Calculated properties

compound & symmetry & system & functional & remark & highest Γ-point phonon frequency [cm^-1] \\
\hline
tetragonal HfZr$_3$C$_4$ & I4/mmm & - & r2SCAN & without LO-TO splitting & 608 \\
tetragonal FrInO$_2$ & I-42d & +1% [100] uniaxial strain & PBEsol & without LO-TO splitting & 655 \\
monoclinic CsRbLi$_4$I$_6$ & C2/m & - & PET-MAD-S 1.6 (machine-learned potential) & without LO-TO splitting & 294 \\
rhombohedral BaCa$_3$Ge$_8$ & R32 & - & N12 & without LO-TO splitting & 249 \\
VCrNi8 & P4/m & - & MACE-MPA-0 (machine-learned potential) & without LO-TO splitting & 247 \\
tetragonal CaTiCu$_2$Ge & I-4m2 & - & HISS & without LO-TO splitting & 252 \\
tetragonal MnGaAl & P4$_2$/mmc & - & PBEsol & without LO-TO splitting & 395 \\
Sc6WO12 & R-3 & +5.4% shear strain between [1-100] and [0001] & PBEsol & without LO-TO splitting & 827 \\